| compound | space group | system | observed | theory | remark | surface energy [J/m²] |
|---|---|---|---|---|---|---|
| monoclinic Al₂Ga₂P₃As(010) surface | Cm | 9.8 Å film | - | RPBE | doubtful: it includes the strain energy of another functional's geometry | 0.6 |
| Y3AlO6 | Cm | (010) surface, 5.2 Å film | - | PET-OMAD-S (machine-learned potential) | - | 1.0 |
| orthorhombic ZrSSe(110) surface | Imma | 10.7 Å film | - | RPBE | doubtful: it includes the strain energy of another functional's geometry | 0.3 |
| monoclinic MoWSi₄(100) surface | C2/m | 11.8 Å film | - | MACE-MPA-0 (machine-learned potential) | - | 2.2 |
| anatase-type zirconium oxide(110) surface | - | 8.5 Å film | ZrO2 (phase not stated): mean surface energy 0.6 J/m² | revPBE | doubtful: it includes the strain energy of another functional's geometry | 1.4 |
| orthorhombic Ni₂CoSi₆(110) surface | Immm | 6.2 Å film | - | DFT-LDA | doubtful: it includes the strain energy of another functional's geometry | 1.5 |
| rhombohedral germanium(II) selenide(112̄0) surface | - | 7.8 Å film | - | MACE-MPA-0 (machine-learned potential) | - | 0.1 |
| cubic gold (Au) | Fm3̄m | (111) surface plane, 9.3 Å film | Au (fcc, Fm-3m): mean surface energy 1.4 J/m² (solid surface tension) | EAM (force field) | - | 1.2 |
| β-gallia(100) surface | - | 6.1 Å film | - | rSCAN | doubtful: it includes the strain energy of another functional's geometry | 0.7 |
| ilmenite-type lithium metatantalate(112̄0) surface | - | 7.9 Å film | - | AM05 | - | 1.1 |
| tetragonal AlCoRhTi(110) surface | P4mm | 4.2 Å film | - | RPBE | doubtful: it includes the strain energy of another functional's geometry | 1.5 |
| GeSi4C | P3m1 | (11-20) surface, 3.6 Å film | - | DFT-LDA | doubtful: it includes the strain energy of another functional's geometry | 0.8 |